crystal  space group  functional  L*  a*  CIELAB yellow-blue coordinate b*  CIELAB chroma C*
Sc2Nb2C3  C2/m  r2SCAN  68  2  -2  3
tetragonal SrMg4Pt2  P42/mnm  r2SCAN  86  -3  8  9